In the lab, ZrPdSn (F-43m) shows a density of 8.32 g/cm³ (AgAsMg type, powder, X-ray density). According to DFT (r2SCAN), half-Heusler ZrPdSn has an elastic shear modulus of 61.8 GPa, a modulus of elasticity of 160 GPa, a Poisson's ratio ν of 0.29, a density of 8.18 g/cm^3, an inverse volume compressibility of 129 GPa and an elastic anisotropy index Aᵁ of 0.10. According to DFT (r2SCAN), V2MnGa (space group Immm) has a logarithmic derivative of the magnetic moment with respect to volume of 2.03 and an inverse volume compressibility of 101 GPa. At the hybrid DFT (HSE06) level, NaSrBiCl6 (space group P-31c) shows a calculated E_g^dir of 5.13 eV, a calculated E_gap with SO coupling of 4.00 eV and a calculated spin-orbit-corrected direct band-gap energy of 4.00 eV. According to DFT (r2SCAN), Cu4Zn3Ga (space group P4/mmm) has a Cu 3d electron count per atom (filled states) of 9.8, a Cu 3d-band center vs. E_F (occupied states) of -3.62 eV, a Zn 3d electron count per atom (filled states) of 10, a Zn 3d-band center vs. E_F (occupied states) of -7.89 eV, a Ga 4s electron count per atom (filled states) of 1.4 and a Ga 4s-band center vs. E_F (occupied states) of -7.44 eV. According to r2SCAN + SOC, Mn3Pd4Al (space group I4/mmm) has a MAE per unit volume of -0.54 MJ/m³, a magnetocrystalline anisotropy energy of -0.13 meV per magnetic atom and a spin part of the magnetisation of 0.45 T. At the r2SCAN+rVV10 level, LiScGeS3 (space group P21/m) shows an average volume of lithium atoms by Bader partitioning of 3.7 Å³, an average volume of scandium atoms by Bader partitioning of 9.8 Å³, an average volume of germanium atoms by Bader partitioning of 18.5 Å³ and an average volume of sulfur atoms by Bader partitioning of 28.5 Å³. According to DFT (r2SCAN), YZrSn (space group P4/nmm) has a calculated E_gap with SO coupling of 0.00 eV. According to hybrid DFT (HSE06), MnCr2F8 (space group I-42m) has a highest Mn on-site moment magnitude within atom-centered spheres of 4.24 μB and a highest Cr on-site moment magnitude within atom-centered spheres of 2.42 μB.